First-principles data

HSE run on V₅S₈ (C2/m, monoclinic) finished: calculated E_gap = 0.98 eV